Simulation summary

Ga4SSe3Te2 [R3m] by r2SCAN+D3(BJ) => density of states within about 0.2 eV of the Fermi level 0.245 states/eV per atom